Computed values

Mg7TiH16 [Fm-3m], neutral V_{Mg} center (site 1 of 2), relative to the pure elements, supercell of 24 atoms | DFT (PBEsol) | ΔE_f 1.73 eV
TiNi2Cu [Pmmn], (100) surface, 4.2 Å thick | r2SCAN meta-GGA | surface energy per unit area 2.10 J/m²